First-principles data

Calculations on O_i near the SiO2/4H-SiC(11-20) interface (0.0 Å into the amorphous SiO2 from interface 1, bonded to 3 Si at charge +2, bonded to 2 Si at charge -2) with HISS (remark: one site in one model; a metastable level in HSE06; the defect moves or rebonds away from this site; the same calculation in HSE06 missed its lab check) yield a -1/-2 CTL referenced to the 4H-SiC VBM of 2.40 eV.
Calculations on a Si vacancy near the interface of Al2O3 on 4H-SiC(0001) (0.8 Å into the 4H-SiC from interface 1, the Si face, (0001), of 4H-SiC against Al2O3, at a site bonded to 3 C + 1 O) with TASK (remark: one site in one model; a metastable level in HSE06; the defect moves or rebonds away from this site; a broken-symmetry spin state; the same calculation in HSE06 missed its lab check) yield a +1/0 CTL referenced to the 4H-SiC VBM of 1.96 eV.